Simulation summary

When the (10-10) surface of wurtzite GaN [P63mc] (11.0 Å film) is calculated with DFT (PBEsol), the ionization potential is 5.74 eV. When GaN (P63mc) is measured, the ionisation energy is 7.5 eV (p-type; sum of electron affinity and band gap).

When the (11-20) surface of Ga2Al3Sb4As [R3m] (6.5 Å film) is calculated with PET-MAD-S 1.6 (machine-learned potential), the surface energy is 0.65 J/m².

When the (010) surface of Zn6SSe5 [Cm] (12.1 Å film) is calculated with DFT (PBE), the calculated band gap is 1.74 eV.

When a (001) slab of CdAs (cadmium arsenide) [#61] (8.2 Å thick layer) is calculated with r2SCAN meta-GGA, the electron affinity is 3.80 eV.